First-principles data

Crystal & Space group & System & Method & Remark & Result \\
\hline
OH-terminated α-Al2O3(0001) with a bridging-OH coverage of 15.3 per nm² & - & reaction (O)2Al(OiPr)* + H2O → (O)2Al(OH)* + iPrOH (co-reactant's ligand exchange; following O-H* + AlMe2(OiPr) → O-AlMe(OiPr)* + CH4 and then O-H* + O-AlMe(OiPr)* → (O)2Al(OiPr)* + CH4; the grafted Al is bonded to two O and one OH of the surface), 1.37 nm² cell & ωB97M-V//r2SCAN+rVV10 & r2SCAN+rVV10 missed its lab check on barriers & activation barrier (from the adsorbed state) 0.89 eV; transition-state energy (relative to the separated reactants) 0.15 eV; reverse barrier (from the adsorbed products) 0.15 eV; overall barrier (largest rise from any state to a later one, desorption included) 0.91 eV \\
OH⁻-driven cleavage of the Si-O linkage of Si(OH)3-OH in water & - & 6 further explicit waters, etchant at 1 mol/L, associative path & ωB97M-V/C-PCM//B3LYP-D4 & this method missed its lab check & Gibbs energy of the reactant complex relative to the separated reactants (25 °C) -18.3 kJ/mol; Gibbs energy of the first transition state relative to the separated reactants (Si-O forms and H transfer, 25 °C) 34.0 kJ/mol; Gibbs energy of the intermediate relative to the separated reactants (adduct, 25 °C) 6.1 kJ/mol; Gibbs energy of the second transition state relative to the separated reactants (Si-O breaks and H transfer, 25 °C) 35.6 kJ/mol; Gibbs energy of the product complex relative to the separated reactants (25 °C) -18.6 kJ/mol \\
non-crystalline Ga-Zn oxide of metal composition Ga:Zn = 1:5 & - & Zn atom (bonded to 4 O; 2.53 Å from the defect) at an O vacancy (charge +2; the missing O was bonded to 4 Zn; nearest metals Zn at 1.6 Å, Zn at 1.9 Å, Zn at 2.2 Å, Zn at 2.5 Å and Zn at 3.1 Å) & r2SCAN & not checked against measurements; a learned potential made the glass; includes a lasting rearrangement of the glass; without the cell's charged background, about 0.2 eV higher per unit of positive charge; with the core hole its sign may differ & initial-state Zn 1s binding-energy shift (relative to its element's mean in the defect-free film) 0.00 eV; initial-state Zn 1s binding-energy shift (relative to the same atom without the defect) -0.14 eV \\
non-crystalline Ga-Zn oxide of metal composition Ga:Zn = 1:1 & - & O atom (bonded to 4 Zn; 3.20 Å from the defect) at an O vacancy with one H 4.0 Å away (charge -1; as H on metal; the missing O was bonded to 2 Ga and 2 Zn; the metals nearest to the vacant site are Ga at 1.3 Å, Zn at 1.8 Å, Zn at 2.1 Å, Zn at 3.2 Å and Zn at 3.4 Å) & HSE06 on r2SCAN geometries & such values missed their lab check; a learned potential made the glass; metals trap two of the electrons & quadrupole coupling C_Q of ¹⁷O 0.90 MHz \\
amorphous InGaZnO4 with 6.9 OH per nm² & - & band of the O-H stretch of OH bonded to Ga and Si (one mode per cell) at the reacting site after the step O-SiH2(NHtBu)* + H2O → O-SiH2(OH)* + tBuNH2 (earlier: SiH2(NHtBu)2 binds at O-H and loses NHtBu as tBuNH2), 1.2 nm² cell & rev-vdW-DF2 & not checked against measurements; one small patch, and a learned potential made the glass; the product may have lower forms & infrared intensity (per cell, field normal to the surface) 29 km/mol \\
germanium monovacancy near the interface of SiO2 with the (001) face of germanium & - & 0.8 Å into the Ge from interface 1, at a site bonded to 2 Ge + 2 O & HSE06 & one site in one model; a nearby site is lower; a lower state of another sort isn't counted; includes a wider rearrangement of the stack; the carrier is trapped on other atoms nearby; not converged with the cell's size; this method missed its lab check & effective correlation energy U (charge -1) 0.29 eV \\
baddeleyite-type hafnium oxide & - & V_O-Ca_Hf associate, on the O site with 3 Hf neighbours at a mean 2.08 Å, net spin 1 μB at charge -1 and 0 μB at charge -2, in a metastable form at charge -2 & HSE06 & - & transition level above valence band (-1/-2) 4.99 eV; transition level below conduction band (-1/-2) 0.73 eV \\
non-crystalline In-Zn oxide of metal composition In:Zn = 2:1 & - & O atom (neighbours Zn at 1.92 Å (which has 3 O), In at 2.14 Å (6 O), In at 2.16 Å (4 O), Zn at 2.16 Å (4 O); 2.55 Å from the defect) at an O vacancy with one H 2.6 Å away (charge 0; as H on metal; the missing O was bonded to 3 In and 1 Zn; the metals nearest to the vacant site are In at 1.8 Å, Zn at 1.9 Å, In at 2.2 Å, In at 2.7 Å and In at 3.4 Å) & r2SCAN & not checked against measurements; a learned potential made the glass; the structure isn't a minimum in HSE06; it may ionize in a larger cell; this form is never the stable one in HSE06 & isotropic ¹⁷O hyperfine coupling -36.2 MHz; principal ¹⁷O hyperfine value (smallest in size) -27.1 MHz; principal ¹⁷O hyperfine value (middle in size) -27.6 MHz; principal ¹⁷O hyperfine value (largest in size) -53.9 MHz \\
AlH2(Me-amd) on Cu(111) & - & Me-amd: N,N'-dimethylacetamidinate & rev-vdW-DF2 & some starts fell apart, so it may be short-lived & shortest bond from adsorbate Al to surface Cu 2.44 Å; shortest bond from adsorbate N to surface Cu 2.03 Å; shortest bond from adsorbate H to surface Cu 1.65 Å; longest C-N bond length within the adsorbate 1.48 Å; C-C bond length within the adsorbate 1.51 Å; Al-N bond length within the adsorbate 1.96 Å \\
non-crystalline In-Ga oxide of metal composition In:Ga = 1:1 & - & O atom (of a hydroxyl; neighbours Ga at 1.92 Å (which has 4 O), In at 2.14 Å (5 O); H at 1.007 Å; 1.01 Å from the defect) at interstitial H (charge -1; as a hydroxyl; nearest metals Ga at 2.3 Å, Ga at 2.5 Å, In at 2.5 Å, In at 3.2 Å and In at 3.2 Å) & HSE06 ΔSCF on r2SCAN geometries & a learned potential made the glass; metals trap two of the electrons, and in HSE06 such forms are almost never as stable as charge +1; includes a lasting rearrangement of the glass; without the cell's charged background, about 0.2 eV higher per unit of positive charge & core-level O 1s binding-energy shift (relative to its element's mean in the defect-free film) 0.82 eV \\
monoclinic zirconia & - & Pt_Zr, charge -1, spin 1/2, about C1 symmetry, nucleus: Pt with 6 O at 1.98 to 2.29 Å, part of the defect and with the most spin & PBEsol on HSE06 geometries & this charge is never the stable one & net spin on the atom (in its Voronoi cell) 0.582 electrons \\
polar orthorhombic (Pca21) HfO2 with Ga on 9.38% of the cation sites and V on 9.38% of the cation sites & - & stress-free, one quasi-random Hf26Ga3V3O64 cell & LDA & not checked against measurements & mean optical permittivity 5.60 \\
adsorbed Co monomer on compressively strained Ir(111) (3%, biaxial) & - & - & transition-state theory on r2SCAN+rVV10 & not checked against measurements & rate per path of hopping in the easiest direction (25 °C) 3.1e+09 s⁻¹; rate per path of hopping in the easiest direction (100 °C) 1.2e+10 s⁻¹; rate per path of hopping in the easiest direction (250 °C) 5.1e+10 s⁻¹ \\
reaction AlH2(Cp)* → AlH2* + (Cp)* on Al/Cu-terminated η2-CuAl(001) (axes b < c < a) & - & - & harmonic transition-state theory on optB88-vdW//rev-vdW-DF2 & the same calculation in rev-vdW-DF2 missed its lab check on barriers; the saddle has no imaginary mode on a rigid slab & log10 of the forward rate constant in s⁻¹ (200 °C) 7.5; log10 of the forward rate constant in s⁻¹ (300 °C) 8.3; log10 of the forward rate constant in s⁻¹ (400 °C) 8.8; log10 of the backward rate constant in s⁻¹ (300 °C, per site at unit coverages) 6.8; log10 of the reaction probability per collision from the gas (300 °C) 0.0 \\
c-boron nitride & - & Ti_B, in its lowest form at each charge & HSE06 & not checked against measurements & isotropic principal value of the elastic dipole (positive if it expands the crystal) (charge 0) 30.5 eV \\
ζ-niobium pentoxide & - & Fe_Nb, in the growth that favours it most, with chemical potentials relative to the elements of -2.62 eV for Fe and -7.36 eV for Nb & r2SCAN with HSE06 band edges & not checked against measurements & formation energy with Fermi level at valence band top (charge -2) 6.01 eV; formation energy with Fermi level at valence band top (charge -3) 9.58 eV; formation energy with Fermi level in mid gap 1.95 eV \\
4H-silicon carbide & P63mc & B_Si-Al_Si associate, in its lowest form at each charge & HSE06 & it may have changed its form; not checked against measurements & change in formation energy at -2% biaxial strain in the (001) plane (charge -1, Fermi level at the valence band top) -258 meV \\
Si–Si bond cleavage in the silicon cluster model Si(SiH3)F2-SiH3 by aqueous HO2⁻ with the O–O bond left intact & - & 3 further explicit waters, etchant at 1 mol/L, associative path & LC-ωPBE-D3(BJ)/SMD//B3LYP-D4 & this method missed its lab check; the change with temperature is unreliable; another of the molecules may react from a side branch more easily & log10 of the Eyring rate per bond in s⁻¹ (80 °C, 1 mol/L of etchant) 2.6 \\
non-crystalline Ga-Zn oxide of metal composition Ga:Zn = 5:1 & - & O atom (neighbours Ga at 1.87 Å (which has 4 O), Ga at 1.90 Å (5 O), Ga at 1.92 Å (4 O); 2.57 Å from the defect) at interstitial H (charge -1; as H on metal; nearest metals Ga at 1.7 Å, Zn at 1.7 Å, Ga at 3.0 Å, Ga at 3.1 Å and Ga at 3.2 Å) & HSE06 on r2SCAN geometries & such values missed their lab check; a learned potential made the glass; usually not the lowest form at this charge; includes a lasting rearrangement of the glass & quadrupole coupling C_Q of ¹⁷O 4.16 MHz; field-gradient asymmetry η 0.55 \\
wurtzite gallium nitride & P63mc & F_i-Mg_Ga associate, charge 0 & r2SCAN & - & Bader charge of N (one atom 3.3 Å from the defect's centre) -1.68 e; Bader charge of Ga (mean over 2 atoms 3.5 Å from the defect's centre) 1.59 e; Bader charge of N (mean over 2 atoms 3.5 Å from the defect's centre) -1.60 e \\
wurtzite aluminum nitride & - & V_N-Ge_Al associate, charge -1, spin 1/2, about Cs symmetry, nucleus: N with 4 Al at 1.86 to 1.92 Å, 3.57 Å from the atom with the most spin, mean of 2 alike & DD-PBE0 on HSE06 geometries & this charge is never the stable one & isotropic ¹⁴N hyperfine coupling a 24.1 MHz; axial ¹⁴N hyperfine coupling b (A∥ = a + 2b) 2.79 MHz; quadrupole coupling eQVzz/h of ¹⁴N 0.25 MHz; net spin on the atom (in its Voronoi cell) 0.060 electrons \\
iron cluster containing 5 atoms, supported on platinum(111) & - & unreacted with the surface & r2SCAN+rVV10 & this method missed its lab check; includes a change of the slab's own moment & energy of the heaped or upright form less the flat-lying form 0.87 eV \\
bare InP(111)A(2×2) slab & - & neutral Ga atom on In's site, 1.80 nm² cell & RPBE//r2SCAN+rVV10 & r2SCAN+rVV10 missed its lab check & segregation energy from the fifth atomic layer to the top atomic layer (negative if favourable) 0.02 eV; segregation energy from the fifth atomic layer to the third atomic layer (negative if favourable) -0.03 eV \\
bilayer of GaSe-type GaInTe2 (Te-Ga-In-Te from the bottom) on GaSe-type GaInTe2 (Te-In-Ga-Te from the bottom) in AbbA BaaB stacking & - & sites lettered from the bottom, anions in capitals & rev-vdW-DF2 & not checked against measurements & interlayer shear mode of rigid layers 11.4 cm-1; interlayer breathing mode of rigid layers 21.0 cm-1 \\
Si monovacancy in the vicinity of the Si0.5Ge0.5(001)/SiO2 interface with Si0.5Ge0.5 biaxially strained to the Si lattice parameter & - & 0.6 Å into the amorphous SiO2 from interface 1, at a site bonded to 1 Ge + 2 O + 1 Si & HSE06 & one site in one model; its rebonding leaves an atom further out short of a bond & net spin moment (charge state 0) 0.00 μB; shortest distance across the vacancy, Si-Ge (charge state 0) 2.42 Å \\
cubic yttrium oxide & Ia-3 & Cl hopping between interstitial positions, path: the lowest for long-range travel, charge +1 & r2SCAN & not checked against measurements & migration barrier 1.55 eV \\
Mo(C6H6)2 on θ-TaN(0001), clean Ta-terminated slab & - & coverage 1.12 per nm², intact & r2SCAN+rVV10 & partly dissociated, with a bond stretched by over 18%; the surface is metastable, as it has a lower form & largest change in Mo-C bond length on adsorption 2.413 Å; largest change in C-C bond length on adsorption 0.102 Å; largest change in C-H bond length on adsorption 0.065 Å \\
aqueous cleavage of the Si-Si bond of Si(OH)-Si at a corner of a ten-atom cage cut from silicon and capped with H, as on a (111) face (a cluster model of silicon) by water (helped by NH3) & - & 3 further explicit waters, etchant at 1 mol/L, direct path with no adduct & ωB97M-V/C-PCM//B3LYP-D4 & this method missed its lab check; the change with temperature is unreliable & log10 of the Eyring rate per bond in s⁻¹ (80 °C, 1 mol/L of etchant) 2.4 \\
oxygen vacancy close to the interface between amorphous SiO2 and (010) β-Ga2O3 & - & 3.1 Å into the amorphous SiO2 from interface 1, at a site bonded to 2 Si & HSE06 & one site in one model & net spin moment (charge state +2) 0.00 μB; shortest distance across the vacancy, Si-Si (charge state +2) 4.64 Å \\
aqueous reaction in which H2O2 oxidizes the germanium cluster model Ge(GeH3)2(OH)-H at its Ge–H bond & - & 3 further explicit waters, etchant at 1 mol/L, an alternative to the lowest path found, multistep oxidation & ωB97M-V/C-PCM//B3LYP-D4 & this method missed its lab check; ωB97M-V's barriers for Ge and SiGe are far above those from measured etch rates & Gibbs energy barrier at 25 °C (largest rise from the reactants or any minimum reached first) 163.3 kJ/mol \\
romarchite (tin monoxide) & - & As_i & DD-RSH-CAM & an unsure finite-size correction; a lower state may be missing; the host's gap may be too wide; this method missed its lab check & transition level above valence band (0/-1) 0.21 eV \\
the gas-phase reaction MoH2Cp2 + Si(NH2)(OSiH3)3 → MoH2(NH2)Cp + Si(OSiH3)3(cyclo[CHCHCHCHCH]) & - & second reactant: a molecular model of an amino group on oxide; surface modeled: silicon oxynitride & ωB97M-V//ωB97X-D3(BJ) & not checked against measurements; the saddle lies below the separated products; another of the model's groups binds in the highest saddle, which may lie too low; part of the path wasn't followed, so the barrier may be higher & transition-state enthalpy at 298 K (relative to the separated reactants, singlet path) 226.6 kJ/mol \\